α-molybdenum trioxide (#62), freestanding sheet, 2 layers thick
functional: DFT (r2SCAN)
CBM depth below vacuum: 6.87 eV
measured: MoO3 (Pnma): electron affinity = 6.4 eV

ordered BaZr₀.₅Ti₀.₅O₃ (#123)
functional: SevenNet-0 (machine-learned potential)
formation energy from the elements: -3.19 eV atom⁻¹

ordered RbCd₀.₅Hg₀.₅F₃ (#225)
functional: DFT-PBEsol
conduction-band effective mass: 0.40 m0

potassium tungstate (#12), point defect V_{K}× (site 2 of 2), 28-atom supercell, elemental reference states
functional: DFT (r2SCAN)
defect formation enthalpy ΔHf: 5.72 eV